Computed values

Task: estimate the PBEsol result for a neutral Rh vacancy in Li2CuRhO4 (P2/m) (32-atom cell) (remark: doubtful: the cell isn't fully relaxed).
Answer: D(E) averaged from about 0.4 eV below to about 0.4 eV above EF 0.474 states/eV per atom, spin polarisation of the electronic states near the Fermi level -7.80 %, net μ_spin per cell 2.906 Bohr magnetons and max. atomic spin moment ms 0.496 Bohr magnetons